compound & symmetry & case & theory & remark & result \\
\hline
Ba2GeO4 & P21/m & - & r2SCAN meta-GGA & doubtful & harmonic mean of the directional hole effective masses 2.801 m_0 \\
RbCaBrI$_{2}$ & No. 11 & - & PBEsol+D3(BJ) & - & harmonic mean of the directional hole effective masses 1.832 m_0 \\
Mg$_{2}$CdHg$_{5}$Se$_{2}$Te$_{6}$ & No. 1 & - & r2SCAN meta-GGA & doubtful: the gap is so narrow that the bands may be inverted & harmonic mean of the directional hole effective masses 0.087 m_0 \\
TaO2I & Cmcm & - & DFT-LDA & - & harmonic mean of the directional hole effective masses 0.764 m_0 \\
Ga4Se3S & C2/m & sheet, 1 layer & r²SCAN-L & doubtful & harmonic mean of the directional hole effective masses 3.273 m_0 \\
Sr$_{2}$SO$_{5}$ & No. 5 & - & MS1 & - & harmonic mean of the directional hole effective masses 1.830 m_0 \\
ScSiTe$_{3}$ & No. 162 & - & N12 & - & harmonic mean of the directional hole effective masses 0.290 m_0 \\
Hf$_{3}$S$_{5}$Te & No. 146 & - & rev-vdW-DF2 & - & harmonic mean of the directional hole effective masses 0.389 m_0 \\
AlGaSe$_{2}$ & No. 8 & - & DFT-LDA & - & harmonic mean of the directional hole effective masses 0.278 m_0; mixing energy relative to GaSe and AlSe in the R-3m structure -14.50 meV per atom \\
Zr$_{2}$N$_{2}$O & No. 139 & - & DFT (PBEsol) & doubtful & harmonic mean of the directional hole effective masses 0.741 m_0 \\
SrCa5S6 & C2/m & - & r²SCAN+D3(BJ)-ATM & - & harmonic mean of the directional hole effective masses 0.525 m_0 \\
BaSrUNiO$_{6}$ & No. 216 & - & r2SCAN meta-GGA & doubtful & harmonic mean of the directional hole effective masses 1.453 m_0 \\
W$_{4}$Te$_{5}$S$_{3}$ & No. 8 & - & r2SCAN meta-GGA & - & harmonic mean of the directional hole effective masses 1.470 m_0 \\
RbVN$_{2}$ & No. 122 & - & rMS-RPBEl & doubtful & harmonic mean of the directional hole effective masses 0.414 m_0 \\
SrFe2O6 & P-31m & - & r2SCAN meta-GGA & not the ground state & harmonic mean of the directional hole effective masses 1.478 m_0; VRH shear modulus G 49.90 GPa; Young's modulus E in the Hill approximation 130.8 GPa; second-order elastic constant C$_{11}$ 225.9 GPa; second-order elastic constant C$_{12}$ 97.71 GPa; second-order elastic constant C$_{13}$ 72.26 GPa \\
SrSO2 & Aea2 & - & DFT-LDA & - & harmonic mean of the directional hole effective masses 1.690 m_0; VRH shear modulus G 13.03 GPa; Young's modulus E in the Hill approximation 36.81 GPa; maximum phonon frequency at Γ (simulation cell) 788.7 1/cm; Poisson's ratio (Hill) 0.412; aggregate compressional wave velocity V$_{P}$ 4.617 km/s \\
BeMg$_{3}$S$_{4}$ & No. 121 & - & HSE06 hybrid DFT & - & harmonic mean of the directional hole effective masses 0.643 m_0 \\
AlB$_{2}$PAs$_{2}$ & No. 44 & - & WC & - & harmonic mean of the directional hole effective masses 0.255 m_0 \\
HfSn$_{3}$S$_{5}$Se$_{3}$ & No. 6 & - & r²SCAN+rVV10+SOC & doubtful & harmonic mean of the directional hole effective masses 0.467 m_0 \\
Li$_{2}$PtBr$_{6}$ & No. 162 & - & mBEEF & - & harmonic mean of the directional hole effective masses 1.880 m_0 \\
K$_{2}$TlCl$_{3}$ & No. 71 & - & r²SCAN-L & doubtful & harmonic mean of the directional hole effective masses 1.147 m_0 \\
MgNbRuAl & F-43m & - & DFT (PBEsol) & doubtful & harmonic mean of the directional hole effective masses 0.353 m_0 \\
Cu$_{2}$HfSe$_{3}$ & No. 11 & - & r²SCAN+D3(BJ) & doubtful & harmonic mean of the directional hole effective masses 0.781 m_0 \\
ε-InSe & No. 187 & atomically thin sheet, 1 layer & rev-vdW-DF2 & - & harmonic mean of the directional hole effective masses 3.782 m_0 \\